Calculations on Ir_Nb in monoclinic lanthanum niobate (sublattice concentration 1/4) with GGA-PBEsol yield an energy of substitution of 8.72 eV. Calculations on Se substituting for S (site 2 of 5) in Hf2TaS5Te [P1] (1 in 20) with vdW-DF-C09 (remark: doubtful: it includes the strain energy of another functional's geometry) yield an energy of substitution of 0.68 eV. Calculations on Ru_Co in tetragonal cobalt distannide [I4/mcm] (sublattice concentration 1/8) with PET-OMat-S (machine-learned potential) yield an energy of substitution of -0.28 eV. With GGA-PBEsol, we obtain for O_S in monoclinic LiSbS [P21/m] (sublattice concentration 1/8) (remark: doubtful: two programs disagree under PBEsol) an energy of substitution of -1.23 eV. With r²SCAN, we obtain for Mo_Nb in trigonal niobium monosulfide [P3m1] (sublattice concentration 1/18) an energy of substitution of 1.46 eV. Calculations on S_N in rhombohedral Nb5C4N [R-3m] (sublattice concentration 1/4) with GGA-PBEsol (remark: doubtful) yield an energy of substitution of 1.57 eV. With MACE-MPA-0 (machine-learned potential), we obtain for Ga_Ge in orthorhombic GeSi5 [Pmn21] (sublattice concentration 1/4) an energy of substitution of 0.28 eV. Calculations on La_Ba in tetragonal BaZn2GeSi [I4mm] (sublattice concentration 1/5) with rVV10 yield an energy of substitution of 0.00 eV. Calculations on Zn_Pt in orthorhombic Mg5YPt [Cmcm] (sublattice concentration 1/6) with optB88-vdW (remark: doubtful: it includes the strain energy of another functional's geometry) yield an energy of substitution of 2.03 eV. Calculations on Te_S in hexagonal β-CuCNS (sublattice concentration 1/8) with SevenNet-l3i5 (machine-learned potential) yield an energy of substitution of 1.00 eV. With HSE06, we obtain for Mo_Al (6-fold site) in θ-alumina (sublattice concentration 1/12) an energy of substitution of 4.41 eV. Calculations on W_Ta (site 1 of 2) in 4Hc-tantalum diselenide [P63mc] (sublattice concentration 1/12) with HSE06+D3(BJ) yield an energy of substitution of 1.08 eV. With HSE06, we obtain for Ti substituting for In in wolframite-type InVO4 [P2/c] (1 in 4) an energy of substitution of -4.69 eV. With HSE06, we obtain for Sn substituting for In (site 1 of 4) in In4GaAlSb6 [C2] (1 in 12) (remark: doubtful: it includes the strain energy of another functional's geometry) an energy of substitution of 0.29 eV. Calculations on Be_Pd in 1T-palladium ditelluride (sublattice concentration 1/9) with GGA-PBEsol yield an energy of substitution of 1.14 eV. With GGA-PBEsol, we obtain for Zr_Ba (site 1 of 2) in rhombohedral Ba2PtCu [R3m] (sublattice concentration 1/14) an energy of substitution of 1.05 eV. With HSE06, we obtain for Al_B (6-fold site) in hexagonal IrB3 [P63/mmc] (sublattice concentration 1/54) an energy of substitution of 2.25 eV. Calculations on Ca_Mg in antifluorite magnesium silicide (sublattice concentration 1/16) with optB88-vdW (remark: doubtful: it includes the strain energy of another functional's geometry) yield an energy of substitution of -0.43 eV. Calculations on Lu_U in cubic UV2 [Fd-3m] (sublattice concentration 1/8) with PBEsol+SOC yield an energy of substitution of 0.65 eV. With PET-MAD-S 1.6 (machine-learned potential), we obtain for As substituting for Si in Mg3Si2 [P4/mbm] (1 in 16) an energy of substitution of -0.81 eV. Calculations on F_O (site 4 of 4) in orthorhombic ordered Sr0.5Ca0.5SnO3 [Pmn21] (sublattice concentration 1/24) with r2SCAN+rVV10 (remark: doubtful: it includes the strain energy of another functional's geometry) yield an energy of substitution of 0.31 eV. With PET-OMat-S+D3(BJ) (machine-learned potential), we obtain for Ru_Sc (site 2 of 2) in orthorhombic scandium(III) sulfide [Fddd] (sublattice concentration 1/16) an energy of substitution of 5.03 eV. Calculations on Ir_Si (site 2 of 2) in monoclinic silicon diselenide [P21/c] (sublattice concentration 1/8) with LDA (remark: doubtful: it includes the strain energy of another functional's geometry) yield an energy of substitution of 2.60 eV. With r2SCAN+D3(BJ), we obtain for B substituting for Se (site 3 of 3) in HfSe3 [P21/m] (1 in 24) (remark: doubtful) an energy of substitution of 4.33 eV.